compound & system & theory & remark & ⁶⁷Zn quadrupolar coupling constant C_Q [MHz] \\
\hline
amorphous InGaZnO$_4$ with a low mass density of 4.75 g cm⁻³ & Zn atom (bonded to 4 O at 1.91 to 2.01 Å), sample 7, generated by quenching, no defect introduced & r2SCAN with semicore states & such values missed their lab check; a learned potential made the glass & 16.9 \\